interstitial O near the interface of amorphous HfO2 on amorphous InGaZn4O7, 2.8 Å into the amorphous InGaZn4O7 from interface 1, bonded to 1 In + 1 O + 1 Zn at charge +1, bonded to 1 Ga + 3 Zn at charge -2 | HSE (remark: one site in one model; a metastable level; the glass itself may hold the carrier; the defect moves or rebonds away from this site; its depth differs with its charge; this method missed its lab check; includes rebonding) | vertical defect level above the valence band edge of amorphous InGaZn4O7, charge state -1 to -2 3.37 eV | energy gained by relaxing the defect in charge state -2 from the geometry of charge state -1 1.68 eV | ΔQ between the relaxed geometries of charge states -1 and -2 13.4 amu^½ Å
O interstitial near the amorphous Al2O3/amorphous InGaZn4O7 interface, 1.4 Å into the amorphous Al2O3 from interface 2, bonded to 2 Al + 1 In at charge +1, bonded to 2 Al + 1 In at charge -2 | HSE (remark: one site in one model; a metastable level; the defect moves or rebonds away from this site; its depth differs with its charge; this method missed its lab check; includes rebonding) | vertical defect level above the valence band edge of amorphous InGaZn4O7, charge state -1 to -2 3.38 eV | energy gained by relaxing the defect in charge state -2 from the geometry of charge state -1 2.24 eV | ΔQ between the relaxed geometries of charge states -1 and -2 9.5 amu^½ Å